VNbO₄ (Cmmm), +1% (100) biaxial strain by AM05 => density of states within about 0.2 eV of the Fermi level 0.644 states/eV per atom, spin polarisation near the Fermi level 86.95 %, largest spin moment on one atom 1.614 μB
W4FeNiB4 (C2/m) by revPBE => density of states within about 0.2 eV of the Fermi level 0.406 states/eV per atom